Calculated properties

## amorphous SiO2 surface with 4.1 OH groups per nm², band of the Si-O stretch of OH bonded to Hf and Si (one mode per cell) at the reacting site before the step O-H* + O-HfI3* → (O)2HfI2* + HI (earlier: HfI4 binds at O-H and loses I as HI), 1.5 nm² supercell
r2SCAN+rVV10 results
remark: not checked against measurements; one small patch, and a learned potential made the glass
surface-normal component of the infrared intensity per cell: 11 km/mol